DFT results

## clean Cu2O(111), surface Cu atom (bonded to O; 0.9 Å below the adsorbate-free surface's top heavy atom; one of 4 alike) beside reacted GaMe3 (split into C2H6Ga (on O) and CH3O (with O from the slab, with no bond to the surface)), coverage 0.81 per nm²
r²SCAN on r²SCAN+rVV10 geometries results
remark: another termination may be more stable; the surface is metastable, as it has a lower form; includes a rearrangement of the slab; other products may be lower
ground-state QTAIM charge of Cu: 0.35 e
final-state Bader charge of Cu, including the core-hole charge: 0.85 e
range of initial-state Cu 2p3/2 core-level shifts among like atoms (max − min): 0.25 eV